We ran HSE06 on BaSrAs2 in P-6m2 (constrained to the BaCaAs2 lattice) and found that its calculated bandgap energy is 0.5 eV.
We ran HSE03 on Mg2ZnO3 in I4/mmm (at 8 GPa) and found that its calculated direct gap Eg,dir is 5.316 eV.
When TiCo3 in R-3m is calculated with r²SCAN+rVV10 (remark: doubtful), the magnetization M is 0.7 μB per atom.
When Be2AsN3 in Cmc21 is calculated with LDA, the hole conductivity effective mass (directional harmonic mean) is 0.823 m₀.
When Cu3Au3As2 in Fmmm is calculated with r²SCAN+D3(BJ), the maximum zone-centre vibrational frequency of the computational cell is 345.1 cm⁻¹.
We ran AM05 on Ba2Ca2P2O in I4/mmm and found that its mean atomic volume is 25 Å³ per atom.
We ran PBEsol on ScInAu2O6 in P2/m and found that its ΔHf is -1.4 eV/atom.
We ran r²SCANh on SrB2C2 in I4/mcm and found that its calculated bandgap energy is 1.0 eV.
We ran PBEsol+DMFT on CoZrF6 (cobalt hexafluorozirconate) in R-3 (P = 3 GPa) and found that its calculated bandgap energy is 4.6 eV.
When BaIrAsO6 in P312 is calculated with SOGGA, the elastic constant C44 is 35.59 GPa, the max. atomic spin moment ms is 1.066 Bohr magnetons, the VRH Poisson's ratio is 0.327, the speed of sound (longitudinal, polycrystalline) is 5.038 km s⁻¹, the transverse acoustic velocity vT in polycrystalline form is 2.555 km s⁻¹ and the Debye temperature from elastic constants is 351.1 K.
When AlGa4NPAs3 in Cm is calculated with HSE06, the mean atomic volume is 20 Å³ per atom.
When Cu4S3O in I-42m (P = 7.5 GPa) is calculated with PBEsol, the frequency of the lowest Γ-point optical mode (negative values denote imaginary frequencies) is 73.22 cm⁻¹.